| formula | space group | system | functional | remark | result |
|---|---|---|---|---|---|
| spinel zirconium(IV) nitride | - | electrons as charge carriers | HSE06+SOC | - | maximum PF/τ at 300 K 5.4 ×10¹⁰ W/(m K² s); maximum PF/τ at 600 K 15 ×10¹⁰ W/(m K² s); maximum PF/τ at 900 K 27 ×10¹⁰ W/(m K² s) |
| Ag2Al2Te3S | C2 | electrons as charge carriers | r2SCAN+SOC | - | maximum PF/τ at 300 K 2.0 ×10¹⁰ W/(m K² s); maximum PF/τ at 600 K 8.2 ×10¹⁰ W/(m K² s); maximum PF/τ at 900 K 19 ×10¹⁰ W/(m K² s) |
| cubic tungsten(VI) oxide | - | hole carriers | HSE06+SOC | - | maximum PF/τ at 300 K 44 ×10¹⁰ W/(m K² s); maximum PF/τ at 600 K 77 ×10¹⁰ W/(m K² s); maximum PF/τ at 900 K 100 ×10¹⁰ W/(m K² s) |
| Rb2SnO2 | P212121 | hole carriers | r2SCAN+SOC | - | maximum PF/τ at 300 K 4.7 ×10¹⁰ W/(m K² s); maximum PF/τ at 600 K 9.5 ×10¹⁰ W/(m K² s); maximum PF/τ at 900 K 12 ×10¹⁰ W/(m K² s) |
| In2TeS2 | I41md | electrons as charge carriers | r2SCAN+SOC | - | maximum PF/τ at 600 K with a Seebeck coefficient of at least 100 μV/K in magnitude 5.3 ×10¹⁰ W/(m K² s); maximum PF/τ at 900 K with a Seebeck coefficient of at least 100 μV/K in magnitude 11 ×10¹⁰ W/(m K² s) |
| ZrGeSe3S | Cmc21 | hole carriers | r2SCAN+SOC | The undoped crystal's own electrons and holes change the coefficient by 10 μV/K or more up to 10¹⁸ per cm³ at 900 K, and the second set's often at heavier doping and lower temperature too. Those values hang on the gap, and on giving electrons and holes the same relaxation time. r2SCAN usually makes a gap too narrow. HSE06 gives these bands a gap of 1.24 eV | maximum PF/τ at 300 K 3.5 ×10¹⁰ W/(m K² s); maximum PF/τ at 600 K 9.0 ×10¹⁰ W/(m K² s); maximum PF/τ at 900 K 15 ×10¹⁰ W/(m K² s) |
| MgHgSe2 | R3m | electrons as charge carriers | HSE06+SOC | - | maximum PF/τ at 300 K 1.3 ×10¹⁰ W/(m K² s); maximum PF/τ at 600 K 3.4 ×10¹⁰ W/(m K² s); maximum PF/τ at 900 K 6.2 ×10¹⁰ W/(m K² s) |
| Ba2Ca2BiSbO | I4mm | hole carriers | HSE06+SOC | - | maximum PF/τ at 300 K 4.5 ×10¹⁰ W/(m K² s); maximum PF/τ at 600 K 9.5 ×10¹⁰ W/(m K² s); maximum PF/τ at 900 K 14 ×10¹⁰ W/(m K² s) |
| Rb2LiAsO4 | Cmc21 | holes | r2SCAN+SOC | The holes are so heavy that they may hop rather than move in bands, which the calculation assumes | maximum PF/τ at 300 K 12 ×10¹⁰ W/(m K² s); maximum PF/τ at 600 K 14 ×10¹⁰ W/(m K² s); maximum PF/τ at 900 K 13 ×10¹⁰ W/(m K² s) |
| AgZrF5 | Immm | hole carriers | r2SCAN+SOC | - | maximum PF/τ at 300 K 23 ×10¹⁰ W/(m K² s); maximum PF/τ at 600 K 26 ×10¹⁰ W/(m K² s); maximum PF/τ at 900 K 22 ×10¹⁰ W/(m K² s) |
| ZrSnO4 | C2/c | hole carriers | r2SCAN+SOC | - | maximum PF/τ at 300 K 11 ×10¹⁰ W/(m K² s); maximum PF/τ at 600 K 32 ×10¹⁰ W/(m K² s); maximum PF/τ at 900 K 42 ×10¹⁰ W/(m K² s) |
| CdGa4Sb4Se | R3m | hole carriers | HSE06+SOC | - | maximum PF/τ at 300 K 2.4 ×10¹⁰ W/(m K² s); maximum PF/τ at 600 K 8.0 ×10¹⁰ W/(m K² s); maximum PF/τ at 900 K 16 ×10¹⁰ W/(m K² s) |
| strontium dicarbide-I | - | electrons as charge carriers | HSE06+SOC | - | maximum PF/τ at 300 K 7.2 ×10¹⁰ W/(m K² s); maximum PF/τ at 600 K 20 ×10¹⁰ W/(m K² s); maximum PF/τ at 900 K 37 ×10¹⁰ W/(m K² s) |
| Sc2OSe2 | C2/m | hole carriers | HSE06+SOC | - | maximum PF/τ at 300 K with a Seebeck coefficient of at least 100 μV/K in magnitude 3.8 ×10¹⁰ W/(m K² s); maximum PF/τ at 600 K with a Seebeck coefficient of at least 100 μV/K in magnitude 20 ×10¹⁰ W/(m K² s) |
| Al3AsTe3 | Cm | electrons as charge carriers | r2SCAN+SOC | The undoped crystal's own electrons and holes change the coefficient by 10 μV/K or more up to 10¹⁸ per cm³ at 900 K, and the second set's often at heavier doping and lower temperature too. Those values hang on the gap, and on giving electrons and holes the same relaxation time. r2SCAN usually makes a gap too narrow. HSE06 gives these bands a gap of 1.13 eV | maximum PF/τ at 300 K 9.9 ×10¹⁰ W/(m K² s); maximum PF/τ at 600 K 33 ×10¹⁰ W/(m K² s); maximum PF/τ at 900 K 67 ×10¹⁰ W/(m K² s) |
| ThGa2 | P6/mmm | hole carriers | r2SCAN+SOC | The undoped crystal's own electrons and holes change the coefficient by 10 μV/K or more up to 10²¹ per cm³ at 300 K, up to 10²¹ at 600 K and up to 10²¹ at 900 K, and the second set's often at heavier doping and lower temperature too. Those values, of which some even have their sign reversed, hang on the overlap, and on giving electrons and holes the same relaxation time. r2SCAN can close a real gap | maximum PF/τ at 300 K 1.3 ×10¹⁰ W/(m K² s); maximum PF/τ at 600 K 1.0 ×10¹⁰ W/(m K² s); maximum PF/τ at 900 K 0.16 ×10¹⁰ W/(m K² s) |